Sc3Al2GaN6 in R3
functional: GGA-PBE
bulk modulus: 153 GPa